Simulation summary

crystal & system & functional & remark & result \\
\hline
amorphous Al2O3 with 7.2 OH/nm² & reaction BuCCH → C6H9* + H* (by C-H scission; BuCCH = 1-hexyne), cell footprint 1.11 nm² & rev-vdW-DF2//r²SCAN+rVV10 & not checked against measurements; one patch of a glass that a learned potential made; the slab has a lower form & reaction energy from the separated reactants to the adsorbed products -0.17 eV \\
BH2Cl(ads) → BHCl(ads) + H(ads) on the Ir(111) surface & - & RPBE//rev-vdW-DF2 & not checked against measurements & reaction energy relative to isolated adsorbed species, without coadsorbate interactions -0.01 eV \\
clean TiN(100) surface & reaction RuCp2 → C10H9Ru* + H* (by C-H scission, with the H going to the surface's N; RuCp2 = bis(cyclopentadienyl)ruthenium) at a full inhibitor layer of butanethiol (bound by BuSH → C4H9S* + ½ H2; 5.6 per nm²), less one molecule per cell,, cell footprint 1.78 nm² & rev-vdW-DF2//r²SCAN+rVV10 & not checked against measurements; other bonds change too; the reference layer relaxed to a lower form & reaction energy from the separated reactants to the adsorbed products 2.70 eV \\
elementary step Mo(PF3)2* → Mo(PF3)* + PF3* over the Si termination of hexagonal MoSi2(10-11) & - & RPBE//rev-vdW-DF2 & this method puts whole depositions too far uphill & reaction energy relative to isolated adsorbed species, without coadsorbate interactions 0.53 eV \\
bare Ru(0001) slab & reaction PhCOOH → C7H5O2* + H* (by C-H scission; PhCOOH = benzoic acid), cell footprint 1.01 nm² & RPBE//r²SCAN+rVV10 & not checked against measurements & reaction energy from the separated reactants to the adsorbed products -0.03 eV \\
the reaction Al(CH3)3F* → Al(CH3)3* + F* on Al-terminated RuAl(100) precovered with 16.7 F per nm² & 1.07 nm² cell & r²SCAN+rVV10//rev-vdW-DF2 & this method puts whole depositions too far uphill; the surface itself rearranges; an adsorbed state may be short-lived; the search may have missed a lower arrangement of the layer & reaction energy relative to isolated adsorbed species, without coadsorbate interactions -0.01 eV \\
elementary step MoO(NH2)Cl* + H* → MoO(NH2)* + HCl* on β-Mo2N(001) with mixed Mo/N termination & - & r²SCAN+rVV10//rev-vdW-DF2 & this method puts whole depositions too far uphill & reaction energy relative to isolated adsorbed species, without coadsorbate interactions 1.91 eV \\
amorphous Si3N4 surface with 4.3 NH2 nm⁻² and 4.3 NH nm⁻² & reaction [C5H7O2]* + HfCp2Cl2 → Cl* + [C5H7O2]Hf(C5H5)2Cl (HfCp2Cl2 = dichlorobis(cyclopentadienyl)hafnium) at a full inhibitor layer of acetylacetone (enol) (bound by Hacac + NH2* → C5H7O2* + NH3; 3.4 per nm²), less one molecule per cell,, cell footprint 1.16 nm² & HSE06-D3(BJ)//r²SCAN+rVV10 & not checked against measurements; a spectator ligand has slipped on or left its metal; its edge-sharing tetrahedra may be unusually reactive; one patch of a glass that a learned potential made; the slab has a lower form & reaction energy from the separated reactants to the adsorbed products -0.32 eV \\